Computed values

Formula & Space group & Theory & Remark & Enthalpy of formation [eV per atom] \\
\hline
CdGeS3 & R3m, rhombohedral & rev-vdW-DF2 & doubtful: it relaxed to a cell whose proportions differ from the given one's by over 8% & -0.32 \\